{"compound": "CH2C(O)CHCO* → CHC(O)CHCO* + H* on Rh(100)", "method": "RPBE//rev-vdW-DF2", "remark": "not checked against measurements", "reaction energy (each species adsorbed separately) [eV]": 0.35}
{"compound": "CoSi2 (cobalt disilicide)", "space_group": "No. 225", "system": "Sn on Si's site near Si on Co's site", "method": "r2SCAN meta-GGA", "relaxation volume (192-site supercell) [Å³]": 18.3, "distance from the defect atom to the nearest Co atom [Å]": 2.41, "Bader charge of the Sn defect atom [e]": 0.54}